Simulation summary

the gas-phase dissociative ionization e⁻ + GeMe(OMe)2 → Ge(OMe)2 + CH3⁺ + 2 e⁻ was studied in r2SCAN-D4//ωB97X-D3(BJ) (remark: not checked against measurements), where its thermochemical reaction threshold ΔE(0 K) equals 11.11 eV.

Within B2GP-PLYP-D3(BJ)//ωB97X-D3(BJ), the gas-phase ion-pair formation e⁻ + Mo(tBu)F5 → Mo(tBu)F4⁺ (as loosely held pieces) + F⁻ + e⁻ (remark: not checked against measurements) is found to have a thermochemical reaction threshold ΔE(0 K) of 8.09 eV.

the gas-phase dissociative ionization e⁻ + SiBr(OMe) → SiBr⁺ + OCH3 + 2 e⁻ was studied in ωB97M-V//ωB97X-D3(BJ) (remark: not checked against measurements), where its thermochemical reaction threshold ΔE(0 K) equals 11.88 eV.

Within PBE0-D3(BJ)//ωB97X-D3(BJ), the gas-phase dissociative ionization e⁻ + Ru(allyl)Br → RuBr + allyl⁺ + 2 e⁻ (remark: not checked against measurements) is found to have a thermochemical reaction threshold ΔE(0 K) of 11.23 eV.

Within PBE0-D3(BJ)//ωB97X-D3(BJ), dissociative ionization of gaseous SiF$_{2}$BrI into SiF$_{2}$Br + I⁺ + 2 e⁻ by electron impact (remark: not checked against measurements) is found to have a thermochemical reaction threshold ΔE(0 K) of 13.56 eV.

Within r2SCAN-D4//ωB97X-D3(BJ), the gas-phase electron-impact dissociative ionization e + CoHF → CoH⁺ + F + 2e (remark: not checked against measurements) is found to have a thermochemical reaction threshold ΔE(0 K) of 13.12 eV.

Within CCSD(T)//ωB97X-D3(BJ), the gas-phase ion-pair formation e⁻ + AlMe2(OAc) → AlMe(OAc)⁺ + CH3⁻ + e⁻ (remark: not checked against measurements) is found to have a thermochemical reaction threshold ΔE(0 K) of 9.64 eV.

Within PBE0-D3(BJ)//ωB97X-D3(BJ), the gas-phase dissociative ionization e⁻ + BMe3(NMe3) → BMe2(NMe3) + CH3⁺ + 2 e⁻ (remark: not checked against measurements) is found to have a thermochemical reaction threshold ΔE(0 K) of 13.86 eV.

dissociative electron attachment to gas-phase AlO(OH) yielding O⁻ and Al(OH) was studied in r2SCAN-D4//ωB97X-D3(BJ) (remark: not checked against measurements), where its thermochemical reaction threshold ΔE(0 K) equals 3.04 eV.

the gas-phase dissociative electron attachment e⁻ + SiBr2I2 → SiBrI2⁻ + Br was studied in ωB97M-V//ωB97X-D3(BJ) (remark: not checked against measurements), where its thermochemical reaction threshold ΔE(0 K) equals 0.31 eV.

Within PBE0-D3(BJ)//ωB97X-D3(BJ), the gas-phase dissociative electron attachment e⁻ + AlCl2(NEtMe) → AlCl2 + NEtMe⁻ (remark: not checked against measurements) is found to have a thermochemical reaction threshold ΔE(0 K) of 3.25 eV.

Within ωB97M-V//ωB97X-D3(BJ), the gas-phase ion-pair formation e⁻ + MoOCl4 → MoOCl3⁺ + Cl⁻ + e⁻ (remark: not checked against measurements) is found to have a thermochemical reaction threshold ΔE(0 K) of 7.09 eV.

Within r2SCAN-D4//ωB97X-D3(BJ), the gas-phase dissociative ionization e⁻ + HfCpCl3 → HfCpCl2⁺ + Cl + 2 e⁻ (remark: not checked against measurements) is found to have a thermochemical reaction threshold ΔE(0 K) of 11.85 eV.

dissociative electron attachment to gas-phase V(SiH$_{3}$)Cl$_{3}$ yielding Cl⁻ and V(SiH$_{3}$)Cl$_{2}$ was studied in r2SCAN-D4//ωB97X-D3(BJ) (remark: not checked against measurements), where its thermochemical reaction threshold ΔE(0 K) equals 0.20 eV.

Within PBE0-D3(BJ)//ωB97X-D3(BJ), the gas-phase dissociative ionization e⁻ + C5F10O → i-C3F7 + CF3CO⁺ + 2 e⁻ (parent molecule: perfluoro(3-methyl-2-butanone)) is found to have a thermochemical reaction threshold ΔE(0 K) of 11.80 eV.

the electron-impact fragmentation of SeOBr$_{2}$ gas into the cation SeBr$_{2}$⁺ and the atomic anion O⁻ was studied in ωB97M-V//ωB97X-D3(BJ) (remark: not checked against measurements), where its thermochemical reaction threshold ΔE(0 K) equals 10.87 eV.

the gas-phase ion-pair formation e⁻ + GaH2(OH2) → GaH(OH2)⁺ + H⁻ + e⁻ was studied in r2SCAN-D4//ωB97X-D3(BJ) (remark: not checked against measurements), where its thermochemical reaction threshold ΔE(0 K) equals 8.51 eV.

the electron-impact fragmentation of WFCl$_{2}$ gas into the cation WFCl⁺ and the atomic anion Cl⁻ was studied in CCSD(T)//ωB97X-D3(BJ) (remark: not checked against measurements), where its thermochemical reaction threshold ΔE(0 K) equals 8.89 eV.

Within PBE0-D3(BJ)//ωB97X-D3(BJ), ion-pair production in the gas phase (e + [TaCl$_{5}$]2 → TaCl$_{5}$⁺ + TaCl$_{5}$⁻ + e) (remark: not checked against measurements) is found to have a thermochemical reaction threshold ΔE(0 K) of 8.33 eV.

Within r2SCAN-D4//ωB97X-D3(BJ), the gas-phase dissociative ionization e⁻ + GeF(dmamp) → Ge(dmamp)⁺ + F + 2 e⁻ (dmamp: 1-dimethylamino-2-methyl-2-propoxo) (remark: not checked against measurements) is found to have a thermochemical reaction threshold ΔE(0 K) of 10.94 eV.

Within PBE0-D3(BJ)//ωB97X-D3(BJ), the gas-phase dissociative ionization e⁻ + BH2Me → BH2 + CH3⁺ + 2 e⁻ (remark: not checked against measurements) is found to have a thermochemical reaction threshold ΔE(0 K) of 14.41 eV.

dissociative ionization of gaseous CoHCl$_{2}$ into CoCl$_{2}$ + H⁺ + 2 e⁻ by electron impact was studied in CCSD(T)//ωB97X-D3(BJ) (remark: not checked against measurements; spin-contaminated), where its thermochemical reaction threshold ΔE(0 K) equals 14.84 eV.

the gas-phase dissociative electron attachment e⁻ + TiCp(OH)3 → TiCp(OH)2 + OH⁻ was studied in B2GP-PLYP-D3(BJ)//ωB97X-D3(BJ) (remark: not checked against measurements), where its thermochemical reaction threshold ΔE(0 K) equals 2.37 eV.

Within PBE0-D3(BJ)//ωB97X-D3(BJ), the dissociative (e,2e) ionization of gas-phase W(CO)(NH$_{3}$) to CO⁺ and neutral W(NH$_{3}$) (remark: not checked against measurements) is found to have a thermochemical reaction threshold ΔE(0 K) of 15.78 eV.